Calculated properties

La₈SnSb₃Te₄ (space group No. 166) by r²SCAN+rVV10 -> imaginary part of the interband dielectric function at 3 eV 8.4, imaginary part of the interband dielectric function at 5 eV 8.8
C₂₆H₄₈N₂O₄ (space group No. 2) by r²SCAN+rVV10 -> m_e*[100] 2.8 m_e
Ba₇Fe₆S₁₄ (space group No. 15) by r²SCAN+rVV10 -> total magnetic moment per atom 0.00 μB per atom
Cs₃MoF₆ (space group No. 139) by r²SCAN+U shifted to the HSE06 gap -> long-wavelength refractive index 1.54, electronic part of the relative permittivity (ε_el) 2.38, n(589 nm) 1.56, static electronic birefringence 0.007, double refraction for 589 nm light 0.007, Abbe no. 58
Y5RhAg4 (space group P4/mmm) by r²SCAN -> g(E_F) 0.63 per eV per atom
Sr₂Hg(BO₃)₂ (space group No. 12) by HSE -> calculated VBM–CBM gap 2.95 eV
Sc₃TaO₇ (space group No. 20) by r²SCAN with spin–orbit coupling -> r2SCAN+SOC band gap 3.94 eV
Ni2GaSi3 (space group C2221) by r²SCAN -> lightness in the CIE L*a*b* color space 75, colour parameter a* 1, CIELAB b* (+ yellow, − blue) -2, CIELAB chroma C* 2
Y4TeSe5 (space group C2/m) by r²SCAN+rVV10 -> compression modulus 42 GPa
Fr₅Rb₃H₈ (space group No. 166) by HSE -> calculated VBM–CBM gap 2.85 eV
La₃Ni₂Cu₂Si₄ (space group No. 71) by r²SCAN -> La 5d partial density of states at the Fermi level per eV per La atom 1.02, La 4f partial density of states at the Fermi level per eV per La atom 0.066, Ni 3d partial density of states at the Fermi level per eV per Ni atom 0.81, Cu 3d partial density of states at the Fermi level per eV per Cu atom 0.12, Si 3p partial density of states at the Fermi level per eV per Si atom 0.38
Ca₃Pd₂Au₂ (space group No. 12) by r²SCAN -> reflectivity (450 nm) 38 %, reflectivity (550 nm) 49 %, reflectivity (633 nm) 59 %, reflectivity (650 nm) 60 %